Formula	Space group	Functional	Calculated band gap Eg [eV]
SrY2PdO5	P4/mbm	hybrid DFT (HSE06)	4.03